First-principles data

hybrid DFT (HSE06) predicts that an O vacancy near the interface of SiO2 deposited on the polar faces of Al0.25Ga0.75N (interface 2, Al0.25Ga0.75N (000-1) (N face)/amorphous SiO2, d = 5.8 Å into the SiO2, site bonded to 2 Si atoms) (remark: one site in one model; a nearby site is lower; a lower state of another sort isn't counted; not converged with the cell's size; this method missed its lab check) has an effective electron correlation energy, U_eff, of the defect in charge state +1 of -0.18 eV.